Calculated properties

| Formula | Symmetry | Case | measured | Method | Remark | Result |
|---|---|---|---|---|---|---|
| IrHf3 | Pm-3n | - | - | r2SCAN meta-GGA | - | cell volume per atom 19.0 Å3/atom |
| CaCo2Si2 | - | (100) film, about 10 Å thick | - | HSE06 hybrid DFT | - | work function φ 4.04 eV |
| Al2AuCuSe4 | I-4 | - | - | PET-OMAD-S (machine-learned potential) | - | ω_max(Γ) of the simulation cell 354.1 cm⁻¹ |
| Hg3Cs2Se4 | C2/m | neutral Cs(i), calculated in a cell of 36 atoms | - | r2SCAN meta-GGA | doubtful: the moment doesn't fit the electron count, so bands are partly filled on this k-mesh | total magnetic moment per cell 0.750 μ_B; maximum spin magnetic moment on a single atom 0.162 μ_B |
| Se (elemental selenium) | P212121 | neutral Se(i), calculated in a cell of 32 atoms | undoped Se (P3121): band gap 1.8 eV (298 K) | MN12-SX | - | calculated widest band gap in the vicinity of the Fermi level 2.056 eV; calculated HOMO-LUMO gap 2.056 eV |
| Ga3NbTi4 | I4/mcm | - | - | HSE06 hybrid DFT | - | magnetic moment 0.37 μB per atom |
| SnPd5Se2 | I4/mmm | nanosheet, 1L | - | r2SCAN+D3(BJ) | doubtful | mean density of states in a window of roughly ±0.2 eV centred on EF 0.455 states/eV per atom |
| Nb8Cu3NiAl12 | R-3m | - | - | HSE06 hybrid DFT | doubtful: it includes the strain energy of another functional's geometry | heat of formation -0.52 eV atom⁻¹ |